VTi2C3 [I4/mmm, no. 139]
functional: DFT (PBEsol)
lowest optical phonon frequency at Γ (imaginary shown as negative): 258.1 cm-1